First-principles data

| Formula | System | Theory | Remark | Result |
|---|---|---|---|---|
| Al on W's site in a stack of monoclinic HfO2(010) between W(110) electrodes | in the electrode's outer plane at interface 1, at a site bonded to 2 O + 8 W, 9.4×10¹³ per cm² | LAK | one site in one model; includes another atom's leaving its site; includes a wider rearrangement of the stack; far spins add noise; not checked against measurements | formation energy at the electrode's Fermi level (against fcc Al and bcc W) -1.16 eV |
| oxygen vacancy in a Ti3AlC(001)/a-HfO2/Ti3AlC(001) electrode stack | d = 1.8 Å from the electrode's outermost plane, interface 1, 1 Al + 2 Hf coordination, 7.2×10¹³ cm^-2 | LAK | one site in one model; far spins add noise; not checked against measurements | E_f at the electrode's E_F (O2 molecule reference) 5.58 eV; O scavenging energy, site to electrode interstitial (negative if favorable) 1.51 eV; O scavenging energy with this site's O substituting at an already empty C site in the electrode (negative = energy gain) 0.12 eV; E(O moved to nearer interface) − E(O at this site) 0.87 eV |
| O interstitial in an Ru(0001)/amorphous HfO2/Ru(0001) stack | electrode side of interface 1, 3.5 Å from the interface, 10.5×10¹³ /cm² | HSE06 hybrid DFT | one site in one model; run without spin; not checked against measurements | E_f at the electrode's E_F (O2 molecule reference) 1.07 eV |
| Al in place of Zr in the a-ZrO2 stack between TiN(001) electrodes, with an added 5.2 O/nm² | in amorphous ZrO2, 8.4 Å from the outermost electrode layer at interface 1, site with 6 O nearest neighbours, areal density 8.6×10¹³ cm⁻² | r2SCAN meta-GGA | one site in one model; includes a wider rearrangement of the stack; not checked against measurements | E_form at the electrode's E_F, chemical potentials from fcc Al and hcp Zr 2.01 eV |
| interstitial O in a heterostructure of amorphous Al2O3 between TaN(001) electrodes | 1.9 Å from the outermost atomic plane of the electrode at interface 1, 8.0×10¹³ cm⁻² | r2SCAN meta-GGA | one site in one model; not checked against measurements | E_f at the electrode's E_F (O2 molecule reference) -5.34 eV |
| La_Si in the Mo(110)/a-SiO2/Mo(110) stack with 1.8 excess O per nm² | in amorphous SiO2, 8.7 Å from the outermost electrode layer at interface 1, site with 4 O nearest neighbours, areal density 8.9×10¹³ cm⁻² | HSE06 hybrid DFT | one site in one model; includes a wider rearrangement of the stack; a lone defect's would differ; a hybrid's energy for a metal is a doubtful reference; not checked against measurements | formation energy at the electrode's Fermi level (against double hcp La and Si) 0.98 eV |
| H_i in an m-HfO2(010) stack between TiN(001) electrodes with 7.5 O/nm² in excess | in monoclinic HfO2, 6.6 Å from the outermost electrode plane at interface 1, 9.4×10¹³ cm⁻² | HSE06 hybrid DFT | one site in one model; only one void was searched; not checked against measurements | E_f at the electrode's E_F (H2 molecule reference) 0.88 eV |
| V_O in an Pt(111)/m-HfO2(010)/Pt(111) stack | d = 2.1 Å from the electrode's outermost plane, interface 1, 2 Hf + 1 Pt coordination, 9.4×10¹³ cm^-2 | HSE06 hybrid DFT | one site in one model; run without spin; not checked against measurements | E_f at the electrode's E_F (O2 molecule reference) 2.28 eV; O scavenging energy, site to electrode interstitial (negative if favorable) 3.45 eV; E(O moved to nearer interface) − E(O at this site) 0.08 eV |
| interstitial O in an amorphous Al2O3 stack with W(110) electrodes on both sides and 6.2 extra O per nm² | 8.6 Å from the outermost electrode plane at interface 1, in a-Al2O3, 8.8×10¹³ cm⁻² | r2SCAN meta-GGA | one site in one model; includes a wider rearrangement of the stack; a lone defect's would differ; only one void was searched; not checked against measurements | E_f at the electrode's E_F (O2 molecule reference) -3.83 eV |
| an O vacancy in a stack of monoclinic HfO2(001) between TaN(001) electrodes | 4.6 Å from the electrode's outer plane at interface 2, in the monoclinic HfO2, at a site bonded to 3 Hf, 7.5×10¹³ per cm² | HSE06 hybrid DFT | one site in one model; not checked against measurements | E_f at the electrode's E_F (O2 molecule reference) 6.73 eV; O scavenging energy, site to electrode interstitial (negative if favorable) 4.67 eV; O scavenging energy with this site's O substituting at an already empty N site in the electrode (negative = energy gain) 4.26 eV; E(O moved to nearer interface) − E(O at this site) 1.06 eV |
| O vacancy in an Mo(110)-electrode stack of (010) m-HfO2 holding 5.6 more O per nm² | d = 1.7 Å from the electrode's outermost plane, interface 2, 2 Hf + 2 Mo coordination, 9.4×10¹³ cm^-2 | HSE06 hybrid DFT | one site in one model; not checked against measurements | E_f at the electrode's E_F (O2 molecule reference) 4.30 eV; O scavenging energy, site to electrode interstitial (negative if favorable) 3.79 eV; E(O moved to nearer interface) − E(O at this site) 0.54 eV |
| C on O's site in a stack of orthorhombic Hf0.5Zr0.5O2 between TiN(111) electrodes with 5.6 more O per nm² | 1.4 Å from the electrode's outer plane at interface 1, at a site bonded to 2 Hf + 3 Ti, 6.3×10¹³ per cm² | HSE06 hybrid DFT | one site in one model; run without spin; not checked against measurements | formation energy at the electrode Fermi level, referenced to graphite and molecular O2 3.27 eV |
| O interstitial in an Mo(110)/amorphous Al2O3/Mo(110) stack | 8.8 Å from the outermost electrode plane at interface 1, in a-Al2O3, 8.9×10¹³ cm⁻² | LAK | one site in one model; includes another atom's leaving its site; includes a wider rearrangement of the stack; a lone defect's would differ; only one void was searched; not checked against measurements | E_f at the electrode's E_F (O2 molecule reference) -3.98 eV |
| interstitial O in a stack of amorphous HfO2 and amorphous SiO2 between TiN(001) electrodes with 1.7 more O per nm² | 3.2 Å inside the electrode from interface 1 (with the amorphous HfO2), 8.6×10¹³ per cm² | r2SCAN meta-GGA | one site in one model; not checked against measurements | E_f at the electrode's E_F (O2 molecule reference) 1.53 eV |
| substitutional F_O in the a-SiO2-based stack between W(110) electrodes, O excess 1.8 nm⁻² | in amorphous SiO2, 9.6 Å from the outermost electrode layer at interface 1, site with 2 Si nearest neighbours, areal density 8.8×10¹³ cm⁻² | HSE06 hybrid DFT | one site in one model; the defect moves or rebonds away from this site; not checked against measurements | E^f at E_F of the metal electrode, vs. F2 and O2 molecules 2.00 eV |
| oxygen vacancy in TiN(001)/a-SiO2/TiN(001) stack with 1.7 extra O atoms per nm² | in amorphous SiO2, 10.1 Å from the outermost electrode layer at interface 1, site with 2 Si nearest neighbours, areal density 8.6×10¹³ cm⁻² | LAK | one site in one model; not checked against measurements | E_f at the electrode's E_F (O2 molecule reference) 6.05 eV; E_scav of this O onto an interior N site of the electrode, that N pushed towards or into the interface (negative = favourable) 3.86 eV; O scavenging energy with this site's O substituting at an already empty N site in the electrode (negative = energy gain) 1.53 eV; E(O moved to nearer interface) − E(O at this site) 2.06 eV |
| interstitial O in a stack with an a-SiO2 dielectric, TaN(001) top and bottom electrodes and 4.0 extra O per nm² | 8.3 Å from the outermost electrode plane at interface 1, in a-SiO2, 8.0×10¹³ cm⁻² | HSE06 hybrid DFT | one site in one model; the defect moves or rebonds away from this site; includes a wider rearrangement of the stack; a lone defect's would differ; only one void was searched; not checked against measurements | E_f at the electrode's E_F (O2 molecule reference) -2.62 eV |
| interstitial fluorine atom in a metal–insulator–metal structure of orthorhombic Hf0.5Zr0.5O2 and W(001) electrodes | 1.9 Å from the outermost atomic plane of the electrode at interface 1, 7.5×10¹³ cm⁻² | HSE06 hybrid DFT | one site in one model; not checked against measurements | E_f at the electrode's E_F (F2 molecule reference) -4.31 eV |
| oxygen vacancy in a TiN(001)/a-Ta2O5/TiN(001) electrode stack | in amorphous Ta2O5, 7.4 Å from the outermost electrode layer at interface 1, site with 2 Ta nearest neighbours, areal density 8.6×10¹³ cm⁻² | LAK | one site in one model; not checked against measurements | E_f at the electrode's E_F (O2 molecule reference) 5.98 eV; E_scav of this O onto an interior N site of the electrode, that N pushed towards or into the interface (negative = favourable) 6.53 eV; O scavenging energy with this site's O substituting at an already empty N site in the electrode (negative = energy gain) 1.36 eV; E(O moved to nearer interface) − E(O at this site) 2.55 eV |
| substitutional F_O in the a-SiO2-based stack between Ru(0001) electrodes, O excess 1.1 nm⁻² | d = 2.4 Å from the electrode's outermost plane, interface 1, 1 Ru + 1 Si coordination, 10.5×10¹³ cm^-2 | DFT (PBEsol) | one site in one model; not checked against measurements | E^f at E_F of the metal electrode, vs. F2 and O2 molecules -0.51 eV |
| interstitial N in a stack of amorphous Al2O3 between TiN(001) electrodes | 1.7 Å from the electrode's outer plane at interface 1, 8.6×10¹³ per cm² | HSE06 hybrid DFT | one site in one model; includes a wider rearrangement of the stack; not checked against measurements | E_f at the electrode's E_F (N2 molecule reference) 0.74 eV |
| O interstitial in an Ru(0001)/amorphous Al2O3/Ru(0001) stack | 8.3 Å from the outermost electrode plane at interface 1, in a-Al2O3, 10.5×10¹³ cm⁻² | r2SCAN meta-GGA | one site in one model; includes a wider rearrangement of the stack; a lone defect's would differ; only one void was searched; not checked against measurements | E_f at the electrode's E_F (O2 molecule reference) -2.58 eV |